Computed values

Crystal & Space group & Case & Theory & Calculated lowest direct band-gap energy E$_{dir}$ [eV] \\
\hline
AlGaPAs & Cm & - & PBE0 & 3.051 \\
tetragonal Ti$_2$SnBa$_3$O$_9$ & No. 123 & at p = 4 GPa & DFT-r2SCAN & 2.350 \\